Computed values

Q: What does r2SCAN with HSE06 band edges give for B on Ga's site in β-Ga2O3 (C2/m) (on the 4i site with 4 O neighbours at a mean 1.85 Å, with the pure elements as reservoirs) (remark: not checked against measurements)?
A: The defect formation energy with E_F halfway between the VBM and CBM is -0.22 eV and the most stable charge state with the Fermi level at midgap is 0.00 e.

Task: estimate the r2SCAN ΔSCF on r2SCAN+rVV10 geometries result for a C atom (bonded to 2 O and C) of gaseous trifluoroacetic acid (CF3COOH) (isolated molecule).
Answer: carbon 1s ionisation energy referred to the vacuum level and calibrated against one measured line 296.40 eV, ΔE_B(C 1s) relative to C bound to 4 H in CH4(g) 5.56 eV, C 1s XPS shift due to initial-state effects, relative to C with 4 bonded H neighbors in CH4 vapor 5.52 eV and C 1s core-level shift minus its initial-state part, relative to C bonded to 4 H in gas-phase CH4 0.04 eV

Q: What does LDA give for (Al, H) co-doped rutile TiO2 (1 Ti-site Al and 1 interstitial H in 8 f.u.) (lowest arrangement found, (110) film at +2% biaxial strain, space group P1, the ideal rutile cell's axes a ≤ b) (remark: the same calculation in r2SCAN+rVV10 missed its lab check; the cell is polar, so this may be a frozen ferroelectric's response; r2SCAN+rVV10 missed a lab check of how strain shifts anatase's soft mode; undoped rutile TiO2 comes out much too soft)?
A: The soft-mode frequency along the a axis is 74 cm⁻¹, the soft-mode wavenumber along b is 63 cm⁻¹, the polar soft-mode frequency ω_SM along c is 63 cm⁻¹, the relative contribution of the soft mode to the lattice dielectric constant along a is 0.12, the fractional soft-mode contribution to ε_ion along b is 0.12 and the soft-mode fraction of the ionic dielectric tensor component ε_ion,cc is 0.86.

Q: What does ωB97M-V//ωB97X-D3(BJ) give for the gas-phase dissociative electron attachment e⁻ + SiPhF3 → SiPhF2⁻ + F (remark: not checked against measurements)?
A: The minimum energy thermochemically required for the reaction at 0 K is 5.03 eV.

Q: What does HSE06 ΔSCF on r2SCAN+rVV10 geometries give for an O atom (in C6H15HfO3; bonded to H and Hf; accepting an H bond from O) of the adsorbed product of the step O-Hf(OiPr)3* + H2O → O-Hf(OH)(OiPr)2* + iPrOH (earlier: Hf(OiPr)4 monomer binds at O-H and loses OiPr as iPrOH) on α-cristobalite SiO2(101) with 4.9 single silanols per nm² (coverage 0.61 per nm²) (remark: not checked against measurements; the product may have lower forms)?
A: The ΔE_B(O 1s) relative to O bound to 2 H in H2O(g) is -2.30 eV.

Q: What does r2SCAN+rVV10//PBE0-D3(BJ) give for the gas-phase reaction AlBrI2 → AlBrI + I (remark: not checked against measurements)?
A: The 298 K enthalpy of reaction is 313.7 kJ mol⁻¹.

Task: estimate the harmonic transition-state theory on rev-vdW-DF2 result for the surface reaction Al(N(CH3)2)(CH3)(ads) → Al(CH3)(ads) + N(CH3)2(ads) on Al-terminated γ-TiAl(110) (remark: this method missed its lab check on barriers).
Answer: log10 k_fwd (s⁻¹) at 200 °C 5.8, log10 k_fwd (s⁻¹) at 300 °C 7.1, log10 k_fwd (s⁻¹) at 400 °C 8.0 and log10 k_b (s⁻¹ per site, unit coverages) at 300 °C 8.3

Task: estimate the r2SCAN-D4//ωB97X-D3(BJ) result for the gas-phase dissociation Si(NMe2)4 → Si(NMe2)3 + NMe2 (remark: not checked against measurements).
Answer: BDE at 0 K 3.80 eV

Task: estimate the transition-state theory on r2SCAN+rVV10 result for the reaction N-H* + HfCl4 → N-HfCl3* + HCl at a full inhibitor layer of pivalic acid (bound by tBuCOOH + NH2* → C5H9O2* + NH3; 3.4 per nm²), less one molecule per cell, on a-Si3N4 with 4.3 NH2/nm² and 4.3 NH/nm² (1.16 nm² cell, gas at 10 Pa) (remark: not checked against measurements; from a constrained structure, not a true saddle; its edge-sharing tetrahedra may be unusually reactive; one patch of a glass that a learned potential made; the slab has a lower form; the true top may be higher; with estimated vibrations).
Answer: log10 of the net rate per site in s⁻¹ at 150 °C, for this reaction in the absence of competing ones -9.2, log10 of the net rate per site in s⁻¹ at 250 °C, for this reaction in the absence of competing ones -6.3 and log10 of the net rate per site in s⁻¹ at 350 °C, for this reaction in the absence of competing ones -5.5

Q: What does PW6B95-D3(BJ)//ωB97X-D3(BJ) give for the HfCl4···C6H5OH reactant complex on the gas-phase pathway to Hf(OC6H5)Cl3 + HCl (singlet; second reactant: a molecular model of a phenolic hydroxyl; surface modeled: an oxidised carbon mask, or a resist) (remark: not checked against measurements)?
A: The enthalpy minus the summed enthalpies of the isolated reactants, all at 298 K is -58.6 kJ mol⁻¹.

Task: estimate the PBEsol on rescaled r2SCAN geometries result for a free-standing 0.81 nm thick (110) film of NiAl (Pm-3m) (4 atomic layers) (remark: this method missed its lab check on elements' work functions).
Answer: electron work function 4.81 eV

Task: estimate the transition-state theory with Eckart tunneling on PW6B95-D3(BJ)//ωB97X-D3(BJ) result for gas-phase ligand exchange between WCl6 and AlH3 to form WHCl5 and AlH2Cl (remark: not checked against measurements; part of the path wasn't followed, so the barrier may be higher).
Answer: log₁₀ of the second-order rate constant (cm³ molecule⁻¹ s⁻¹) in the infinite-pressure limit at 100 °C -13.9, log₁₀ of the second-order rate constant (cm³ molecule⁻¹ s⁻¹) in the infinite-pressure limit at 200 °C -13.5, log₁₀ of the second-order rate constant (cm³ molecule⁻¹ s⁻¹) in the infinite-pressure limit at 300 °C -13.3 and log₁₀ of the second-order rate constant (cm³ molecule⁻¹ s⁻¹) in the infinite-pressure limit at 400 °C -13.1

Q: What does scalar-relativistic r2SCAN give for the C–Sr pair (neutral atoms, isolated) (lowest electronic state found, relative to the separate atoms) (remark: not checked against measurements)?
A: The interaction energy ΔE_int at 1.5 Å is 2.691 eV, the interaction energy ΔE_int at 1.6 Å is 1.201 eV, the interaction energy ΔE_int at 1.8 Å is -0.604 eV and the interaction energy ΔE_int at 2 Å is -1.756 eV.

Task: estimate the scalar-relativistic r2SCAN result for an isolated pair of neutral F and Te atoms (lowest electronic state found, spin-unrestricted).
Answer: ⟨S²⟩ value at R = 0.2 Å 0.75, ⟨S²⟩ value at R = 0.25 Å 0.75, ⟨S²⟩ value at R = 0.3 Å 0.75, ⟨S²⟩ value at R = 0.35 Å 0.76, ⟨S²⟩ value at R = 0.4 Å 0.76 and ⟨S²⟩ value at R = 0.45 Å 0.76

Q: What does rev-vdW-DF2//r2SCAN+rVV10 give for hexafluorobutadiene adsorbed on a free monolayer of MoS2, with one top S in 16 missing (coverage 0.72 per nm², intact) (remark: not checked against measurements)?
A: The binding energy to the surface (negative if bound) is -0.40 eV.

Q: What does DD-PBE0 on r2SCAN+rVV10 geometries give for SrTiO3 with the perovskite structure ((110) film clamped to the lattice of SrIrO3, space group Cc) (remark: not checked against measurements; its symmetry isn't settled)?
A: The computed E_g is 3.42 eV.

Q: What does r2SCAN+rVV10 give for monoclinic (P21/c) Hf0.5Zr0.5O2 with Ho on 6.25% of the cation sites and compensating vacancies on 1.56% of the O sites (stress-free, one quasi-random Hf15Zr15Ho2O63 cell)?
A: The mean BEC of Ho is 3.89 e, the mean BEC of Hf is 5.14 e, the mean BEC of Zr is 5.23 e and the mean BEC of O is -2.59 e.

Q: What does PBEsol on r2SCAN geometries give for tungsten diffusing by the vacancy mechanism in Ti3SiC2 (P6_3/mmc) (on Si's site, paired with a vacancy of Si) (remark: the same calculation in r2SCAN missed its lab check)?
A: The diffusion activation energy at constant vacancy concentration is 0.97 eV.

Q: What does LC-ωPBE-D3(BJ)/SMD//B3LYP-D4 give for the aqueous cleavage of the Si-O bond of Si(OH)3-OGe(OH)3 (a cluster model of SiGe's oxide) by HF (3 further explicit waters, etchant at 1 mol/L, associative path) (remark: this method missed its lab check)?
A: The Gibbs free energy of the product complex relative to the separated reactants at 25 °C is 3.9 kJ mol⁻¹.

Q: What does B2GP-PLYP-D3(BJ)//ωB97X-D3(BJ) give for the gas-phase dissociative electron attachment e⁻ + Sn(iPr)(NMe2)3 → Sn(NMe2)3⁻ + iPr (remark: not checked against measurements)?
A: The minimum energy thermochemically required for the reaction at 0 K is 0.11 eV.

Task: estimate the PBEsol result for F migration by the vacancy mechanism in theta-Al2O3 (C2/m) (path: the lowest for long-range travel along one line, on O's site, paired with a vacancy of O, charge +1) (remark: not checked against measurements).
Answer: ΔP_min, lowest principal value of the transition-state elastic dipole tensor less the orientational average of the ground-state one (P > 0 for expansion) -1.3 eV, middle principal value of the elastic dipole difference between the transition state and the orientational average of the ground state, positive for expansion 6.7 eV and max. principal value of the migration dipole tensor, transition state minus orientational average of the ground state (> 0 for expansion) 8.9 eV

Task: estimate the HISS result for a Si dangling bond (backed by two O and one Si) with added H near the interface of SiO2 on Si(111) (1.4 Å into the amorphous SiO2 from interface 1) (remark: one site in one model; a lower structure may be missing; the same calculation in HSE06 missed its lab check).
Answer: H binding energy at fixed charge state q = 0 (free-atom reference, positive = bound) 3.89 eV, binding energy relative to an isolated H atom with the Fermi level at the Si valence band maximum (positive = bound) 3.09 eV, energy gained on binding a free hydrogen atom when the Fermi level lies at silicon mid-gap 3.80 eV and dissociation energy to release a free H atom with the Fermi level at the CBM of Si (positive if bound) 3.89 eV

Task: estimate the r2SCAN+rVV10 result for single Li adatom on a free-standing pristine 1H-MoTe2 monolayer (remark: this method missed its lab check).
Answer: E_b at the lowest-energy site, relative to the free atom (positive = bound) 1.49 eV, transition-state energy relative to the isolated atom, for passage through the sheet 0.01 eV, energy relative to bulk Li at its deepest site 0.13 eV and energy change on moving one Li atom from the bulk to the transition state for crossing the sheet 1.63 eV

Q: What does LDA give for O-deficient, Pb-doped monoclinic ZrO2 (P21/c), 6.25% of cation sites holding Pb and 3.12% of O sites empty for charge neutrality (stress-free, one quasi-random Zr30Pb2O62 cell) (remark: not checked against measurements)?
A: The shortest lattice parameter of the pseudocubic cell is 5.091 Å, the intermediate edge length of the pseudocubic cell is 5.176 Å and the largest pseudocubic lattice parameter is 5.277 Å.

Task: estimate the DD-RSH-CAM result for substitutional gold on the zirconium site (Au_{Zr}) in HfZrO4 (Cmmm).
Answer: shortest Au–O bond length, q = -3 2.00 Å and distance of the Au atom from the lattice site, charge -3 1.09 Å

Task: estimate the DD-PBE0 on HSE06 geometries result for substitutional manganese on the gallium site (Mn_{Ga}) in InGaZnO4 (P2/m) (Ga and Zn ordered in rows, charge +1, spin 3/2, about Cs symmetry, nucleus: In with 6 O at 2.13 to 2.26 Å, 3.62 Å from the atom with the most spin, mean of 2 alike) (remark: the isotropic part lacks core polarization).
Answer: ¹¹⁵In isotropic hyperfine constant 9.03 MHz and ¹¹⁵In dipolar hyperfine coupling T (A∥ = A_iso + 2T) 0.93 MHz

Task: estimate the HSE06 result for a vanadium interstitial in Si (in its lowest form at each charge) (remark: the spin is unsure; a doubtful electronic state).
Answer: (+1/0) charge transition level above the VBM at -1.5% hydrostatic volume change 0.950 eV, (+1/0) charge transition level above the VBM at +1.5% hydrostatic volume change 1.005 eV, (+1/0) charge transition level above the VBM at -2% biaxial strain in the (001) plane 0.820 eV, thermodynamic transition level ε(+1/0) relative to the valence band maximum, uniaxial stress along [110] giving -1% strain 0.893 eV and thermodynamic transition level ε(+1/0) relative to the valence band maximum, uniaxial stress along [110] giving +1% strain 0.945 eV

Task: estimate the r²SCAN result for interstitial boron at the coincidence boundary between the (110) face of tetragonal MoSi2 and the N-terminated TiN(111) surface (one solute atom per 0.71 nm², matched at 4:9 surface cells, rotated by 0.1°, TiN strained by 0.9% and 0.6%) (remark: this method missed its lab check; an idealized interface, with no sites tried inside the TiN; the fracture surfaces are metastable).
Answer: free-surface minus interface segregation energy per solute atom (Rice-Wang, negative = embrittling), with the solute on the TiN fracture surface -0.95 eV and areal change in work of separation caused by the solute (negative if embrittling), solute on the TiN fracture surface -0.21 J/m2

Q: What does RPBE//rev-vdW-DF2 give for an adlayer of dmbd on Ru(10-15) (1.35 nm² cell, dmbd: 2,3-dimethylbutadiene) (remark: not checked against measurements; a forced packing, past saturation)?
A: The average chemisorption or physisorption energy per adsorbate at 3.7 per nm², negative if bound is 0.44 eV.

Task: estimate the HSE06 result for substitutional silicon on the nitrogen site (Si_{N}) in GaN (net spin 1 μB at charge +4 and 0 μB at charge +3, in a metastable form at charge +4) (remark: it has rearranged away from the named sites; one charge is never the lowest (negative U); the same atoms are lower as another defect; an unsure charge correction).
Answer: configuration coordinate displacement ΔQ for the +4/+3 transition 2.61 amu^½ Å and maximum atomic displacement between charge states +4 and +3 0.15 Å

Q: What does r²SCAN give for a Ga atom (bonded to 4 O; 3.70 Å from the defect) at an O vacancy (charge +2; the missing O was bonded to 1 Ga and 2 Zn; nearest metals Zn at 2.0 Å, Ga at 2.1 Å, Zn at 2.3 Å, In at 3.5 Å and Ga at 3.6 Å) in a-InGaZnO (In:Ga:Zn = 4:2:3) (remark: not checked against measurements; a learned potential made the glass; without the cell's charged background, about 0.2 eV higher per unit of positive charge; with the core hole its sign may differ)?
A: The initial-state Ga 1s core-level binding energy shift relative to the Ga average in the defect-free film is -0.16 eV and the ΔE_B(Ga 1s, initial state) with respect to the same site in the defect-free cell is 0.11 eV.

Q: What does HISS give for defect complex V_In + 3 H near the heterointerface of an amorphous Al2O3 film on amorphous In3GaZn2O8 (2.3 Å into the amorphous In3GaZn2O8 from interface 1) (remark: one site in one model; includes a wider rearrangement of the stack; not checked against measurements)?
A: The E_b relative to 3 free H atoms (positive if bound), at fixed charge q = +2 is 13.94 eV, the energy required to remove 3 H as free atoms, with E_F at the VBM of amorphous In3GaZn2O8 is 16.12 eV and the total binding energy with respect to 3 isolated H atoms (positive = stable), Fermi level at the a-In3GaZn2O8 conduction band edge is 11.50 eV.